Computed values

one adsorbed indium atom at a step with a triangular microfacet (B type) on the (111) surface of iridium by transition-state theory on RPBE with r2SCAN+rVV10's prefactor (remark: the same calculation in r2SCAN+rVV10 missed its lab check on barriers; only a scale, as the barrier is under 3 kT) => interlayer mass-transport rate per path, hopping mechanism, downward, at 250 °C 6.5e+10 s⁻¹, interlayer mass-transport rate per path, hopping mechanism, downward, at 400 °C 1.2e+11 s⁻¹